DFT (r2SCAN) predicts that K2TiN2 (Ibam) has a density of 2.78 g cm⁻³ and a crystal binding energy relative to isolated atoms of 4.05 eV per atom.
r2SCAN+rVV10 gives Ba2MgTeS2 (Pnma) a density of 4.45 g cm⁻³, an energy above the convex hull of competing phases of 54 meV atom⁻¹ and a crystal binding energy relative to isolated atoms of 4.52 eV per atom.